SnAuMgAg [F-43m] | PET-MAD-S 1.6 (machine-learned potential) (remark: without LO-TO splitting) | top zone-centre optical mode: 175 cm^-1